Computed values

Mo3Nb5 [P4/mmm]; r²SCAN; real part ε_1 of the complex permittivity for 633 nm light -3.3; imaginary part of the relative permittivity at 633 nm 27
F6NiPt [P-31c]; r2SCAN+U; effective mass of electrons in the (001) plane 5.5 mₑ; conduction-band effective mass along c 2.1 mₑ
CaCuSi [P63/mmc]; r²SCAN; site-resolved magnetic moment (Cu) 0.04 μB; site-resolved magnetic moment (Si) 0.04 μB
C6H16Cl6N4O4Re [P-1]; r2SCAN+rVV10; magnetization 0.083 T
ScCo4Sn2Ge4 [I-42m]; r²SCAN; Sc 3d orbital occupancy per atom 1.8; scandium 3d band centre (filled states only, Fermi level at zero) -2.58 eV; Co 3d orbital occupancy per atom 8.1; cobalt 3d band centre (filled states only, Fermi level at zero) -2.16 eV; Sn 5s orbital occupancy per atom 1.4; tin 5s band centre (filled states only, Fermi level at zero) -8.19 eV
C16H8Cl2N2O2S2 [P-1]; r2SCAN+rVV10; average Bader volume per C atom 9.2 Å³; average Bader volume per H atom 5.4 Å³; average Bader volume per O atom 15.8 Å³; average Bader volume per N atom 13.1 Å³; average Bader volume per S atom 22.9 Å³; average Bader volume per Cl atom 29.6 Å³
Cl8Li2SrTh [P2/m]; r2SCAN+rVV10 shifted to the HSE06 gap; RI (long-wavelength limit) 1.71; electronic dielectric constant 2.93; n at 589 nm 1.74; long-wavelength birefringence 0.044; birefringence at 589 nm 0.048; V_d 41
YCoP [I41md]; r2SCAN + SOC; magneto-crystalline anisotropy energy density K_MCA -0.39 MJ/m³; E_MAE -0.12 meV per magnetic atom; spin magnetization μ₀M 0.15 T
AsCl6Rb [F-43m]; r2SCAN+rVV10; average Bader volume per Rb atom 26.1 Å³; average Bader volume per As atom 9.5 Å³; average Bader volume per Cl atom 30.2 Å³
AsNa2NbO6 [C2/c]; r2SCAN shifted to the HSE06 gap; lowest photon energy with direct absorption coefficient α_dir ≥ 1 μm⁻¹ 5.14 eV; computed offset of the absorption onset above the band gap 0.14 eV; lowest photon energy with direct absorption coefficient α_dir ≥ 10 μm⁻¹ 5.53 eV; direct optical absorption coefficient α at λ = 589 nm 0.00 per μm; maximum theoretical PV efficiency for a 0.5-micrometer-thick absorber (direct absorption only) 0.0 %
CrF6GaRb2 [Fm-3m]; HSE06; maximum absolute site-projected moment within Cr spheres 2.45 μB
As2O8TlU [P-3m1]; r2SCAN+U; splitting between the top valence band and the next same-spin band 0.23 eV; energy separation between the spin-up and spin-down valence-band maxima 0.23 eV